DFT results

According to r²SCAN, rhombohedral BaRh2IrGa4 [R-3m, #166] has a NN Ir–Ga separation of 2.56 Å, a NN Rh–Ga separation of 2.56 Å and a NN Ba–Ga separation of 3.36 Å.